First-principles data

Within DD-PBE0 on HSE06 geometries, the Ge-vacancy pair (GeZr–VO) in m-O2Zr (charge -1, spin 1/2, on the O site with 3 Zr at a mean 2.09 Å, about C1 symmetry) is found to have a net spin on all the Ge atoms of 0.44 electrons, a net spin on all the O atoms of 0.27 electrons and a net spin on all the Zr atoms of 0.29 electrons. Ge on La's site in hexagonal La2O3 (space group P-3m1) (charge -2, spin 1/2, about C1 symmetry) was studied in PBEsol on HSE06 geometries (remark: this charge is never the stable one), where its net spin on all the Ge atoms equals 0.43 electrons, its net spin on all the La atoms equals 0.21 electrons and its net spin on all the O atoms equals 0.36 electrons. The Y-Y pair (YGe–YGe) in alpha-quartz GeO2 (charge -1, spin 1/2, about C1 symmetry) was studied in DD-PBE0 on HSE06 geometries (remark: this charge is never the stable one), where its net spin on all the Ge atoms equals -0.02 electrons, its net spin on all the O atoms equals 1.02 electrons and its net spin on all the Y atoms equals 0.00 electrons. Within HSE06 hybrid DFT, Ge on Hf's site in HfSiO4 (space group I41/amd) (charge +1, spin 1/2, about C1 symmetry) is found to have a net spin on all the Ge atoms of 0.00 electrons, a net spin on all the Hf atoms of -0.01 electrons, a net spin on all the O atoms of 1.03 electrons and a net spin on all the Si atoms of -0.01 electrons.